Fe1 Ru1 Si1 Zr1 (space group F-43m, No. 216); optPBE-vdW; polycrystalline shear modulus in the Voigt-Reuss-Hill approximation: 90.83 GPa; modulus of elasticity (Hill average): 237.0 GPa; elastic stiffness coefficient c11: 355.2 GPa; elastic stiffness coefficient c12: 126.0 GPa; elastic stiffness coefficient c44: 77.73 GPa
Li2 Rb2 S4 Zr1 (space group C222, No. 21); PET-MAD-S 1.6+D3(BJ) (machine-learned potential); bulk modulus B_0: 20 GPa
Ge1 In1 P1 (space group P3m1, No. 156), +1.5% biaxial strain in the (0001) plane; SG4; volume per atom: 25 Å3/atom
Cu3 Ni1 Pd1 (space group C2/c, No. 15); PBEsol+DMFT; highest long-lived on-site d-electron moment in the paramagnetic (PM) phase: 0.364 μ_B; highest instantaneous on-site magnetic moment of the d electrons: 0.994 μ_B; mass enhancement factor: 1.791
Ca2 O6 Sb1 Y1 (space group Fm-3m, No. 225); mBJ; median optical transition energy E_med: 10.34 eV
Cr4Al11 (space group P-1), +2.4% uniaxial strain along [100]; DFT-r2SCAN; theoretical bandgap energy: 0.0 eV
Co1 Cu2 Ti2 (space group P-3m1, No. 164); EAM (force field); volume per atom: 14 Å3/atom
Al1 Ga2 N4 Sc1 (space group Pm, No. 6), at 6 GPa; DFT-PBEsol; theoretical minimum direct band gap: 2.977 eV
cubic columbium carbide; DFT-PBEsol; electronic DOS in a window of about ±0.2 eV centered on the Fermi energy: 0.359 states/eV per atom; average v_F: 8.190 10⁵ m/s
La4 P1 Pd1 S2 (space group P2/m, No. 10); GAM; electronic DOS in a window of about ±0.2 eV centered on the Fermi energy: 0.911 states/eV per atom
Ge2 Hf2 Ni4 Si2 Zr1 (space group Immm, No. 71); DFT-HSE06; formation energy per atom: -0.9 eV atom⁻¹
Br4 Cl1 Ge2 I1 K2 (space group Pm, No. 6); WC; theoretical minimum direct band gap: 2.476 eV
N7 Ti2 W3 Zr2 (space group R3m, No. 160); DFT-r2SCAN; electronic DOS in a window of about ±0.4 eV centered on the Fermi energy: 0.437 states/eV per atom
Ag1 In2 Ni2 Pd3 (space group R3m, No. 160); SevenNet-0 (machine-learned potential); volume per atom: 16 Å3/atom
FePd4Ni4 (space group I4/mmm); DFT-PBEsol; total magnetic moment per atom: 0.8 μ_B/atom
germanium disulphide (space group I-42d, No. 122), -1.5% uniaxial strain along [001]; DFT-HSE06; theoretical minimum direct band gap: 3.893 eV; total energy per atom referenced to zero strain: 0.357 meV/atom; σ (uniaxial, tension positive): -0.300 GPa
As3 Be4 Cs1 (space group P4/mmm, No. 123), -3% uniaxial strain along [001]; PET-MAD-S 1.6 (machine-learned potential); total energy per atom referenced to zero strain: 3.447 meV/atom; σ (uniaxial, tension positive): -1.983 GPa
Bi3 La2 Pt1 Rh4 (space group P-4m2, No. 115); MACE-MPA-0 (machine-learned potential); lowest optical phonon frequency at Γ (imaginary shown as negative): 30.07 1/cm
Se2 Te4 Zr3 (space group P-3m1, No. 164), -2.25% biaxial strain in the (0001) plane, other dimensions held; rVV10; theoretical bandgap energy: 0.0 eV
MgCdZn5O7 (space group R3m), at 10 GPa; mBEEF (remark: doubtful: the differences between the cells may be largely numerical noise or rounding); volume per atom: 12 Å3/atom
Ga1 Ir4 La2 Sn3 (space group P-4m2, No. 115); vdW-DF-C09; electronic DOS in a window of about ±0.2 eV centered on the Fermi energy: 0.675 states/eV per atom
Co5 Ir2 (space group R-3m, No. 166), +1.5% biaxial strain in the (0001) plane; EV93; electronic DOS in a window of about ±0.2 eV centered on the Fermi energy: 1.218 states/eV per atom; spin polarization ratio near the Fermi energy: -43.57 %; highest spin moment of any atom: 1.828 μ_B
Al2 As3 Ga5 N4 (space group Imm2, No. 44); rev-vdW-DF2; electronic DOS in a window of about ±0.4 eV centered on the Fermi energy: 0.140 states/eV per atom
LiCu4S4 (space group P-3m1); AM05; formation energy per atom: -0.4 eV atom⁻¹